Computed values

* Fe7Ga3 [C2/m], (100) surface, 12.7 Å film: DFT-PBEsol work function 4.38 eV
* RbWCl<sub>6</sub> (11-20) surface [R-3m], 4.7 Å slab: DFT-HSE06 work function 5.33 eV
* tantalum monoxide (110) surface [Pm-3m], 12.8 Å slab: HISS work function 3.12 eV
* Ta<sub>3</sub>Mo<sub>4</sub> (101) surface [I4/mmm], 9.5 Å slab: TASK work function 2.97 eV
* Sc<sub>2</sub>SbTe (11-20) surface [R-3m], 8.2 Å slab: DFT-PBEsol work function 3.80 eV
* BaAuIn2Si [I4mm], (100) surface, 9.2 Å film: r2SCAN+SOC work function 3.63 eV
* HfRhSi [Pnma], (010) surface, 7.8 Å film: DFT-PBEsol work function 4.48 eV
* Mo<sub>3</sub>Ru<sub>2</sub>Ni (11-20) surface [P-6m2], 6.8 Å slab: r2SCAN+rVV10 work function 4.33 eV
* LaNi<sub>4</sub>Zn<sub>2</sub> (101) surface [I4/mmm], 11.7 Å slab: WC work function 4.08 eV
* aluminum arsenate (100) surface [Cmmm], 12.0 Å slab: DFT (LDA) work function 8.10 eV
* VW<sub>2</sub>Ge<sub>3</sub>Si<sub>3</sub> (110) surface [I4mm], 6.8 Å slab: DFT-r2SCAN work function 4.27 eV
* MoRu3Al2 [P4/mmm], (110) surface, 4.2 Å film: DFT-PBEsol work function 4.85 eV
* CuSn2 [Fm-3m], (111) surface, 7.4 Å film: DFT (LDA) work function 4.29 eV
* CrRu<sub>3</sub> (0001) surface [P6<sub>3</sub>/mmc], 6.3 Å slab: WC work function 4.69 eV
* TiRh5Zn2 [I4/mmm], (100) surface, 9.8 Å film: DFT-r2SCAN work function 4.80 eV
* MgIr4 [I4/m], (110) surface, 12.9 Å film: DFT-r2SCAN work function 5.11 eV
* CoZnSn (010) surface [Ama2], 8.1 Å slab: r2SCAN+rVV10 work function 4.47 eV
* InBiS<sub>2</sub> (100) surface [P2<sub>1</sub>/m], 12.5 Å slab: r2SCAN+SOC work function 4.69 eV
* HfCrP, slab model of the (001) surface, thickness ~8 Å, Nb replacing the outermost Hf atoms: mBEEF (remark: doubtful) work function 4.13 eV
* PtAl4Ge, (101) film, about 14 Å thick (on the ordered crystal's own axes), with In for the outermost Al: DFT-r2SCAN work function 4.17 eV
* WPt<sub>8</sub> (001) surface [I4/mmm], 7.8 Å slab: r2SCAN+SOC work function 5.44 eV
* Mo<sub>8</sub>Cr (110) surface [I4/mmm], 13.1 Å slab: HSEsol work function 4.82 eV
* MgPt2Al [P4/mmm], (110) surface, 10.2 Å film: DFT-PBEsol work function 4.51 eV
* HfZrBiSb, slab model of the (11-20) surface, thickness ~10 Å, Pb replacing the outermost Bi atoms: HSE03 work function 3.94 eV
* Sc<sub>3</sub>Pt<sub>2</sub> (10-10) surface [P-3m1], 7.9 Å slab: DFT (LDA) work function 4.04 eV
* Sc<sub>3</sub>Ni<sub>2</sub>Ga (110) surface [P4/mmm], 4.5 Å slab: DFT (LDA) work function 3.46 eV
* Pd<sub>3</sub>Ni (100) surface [I4/mmm], 5.7 Å slab: HSE03 work function 4.80 eV
* ordered W<sub>0.25</sub>Mo<sub>0.75</sub>Ru (11-20) surface [P-6m2], 4.1 Å slab: DFT-PBEsol work function 4.18 eV
* Rh<sub>4</sub>Pt<sub>5</sub>Zn (110) surface [P4/mmm], 7.7 Å slab: DFT-PBEsol work function 5.40 eV
* ScPtGe (001) surface [Pnma], 11.1 Å slab: DFT-PBEsol work function 3.51 eV
* Ag3Cu [P4/nmm], (100) surface, 8.5 Å film: DFT-HSE06 work function 4.13 eV
* Co<sub>5</sub>Te<sub>6</sub> (10-11) surface [R-3], 5.4 Å slab: DFT (LDA) work function 4.67 eV